crystal; space group; case; method; remark; density of states within about 0.2 eV of the Fermi level [states/eV per atom]
ZnAuGe2; Pmn2_1, #31; (100) face, 6.0 Å film; DFT (PBE); -; 0.345
η-AuSn4; Ccce, #68; (110) face, 11.6 Å film; DFT (PBE); doubtful; 0.466